Si: silicon with 1 C, 1 F and 1 H added, and 2 Si removed, structure eb413d / PBEsol / energy relative to the starting structure: -0.09 eV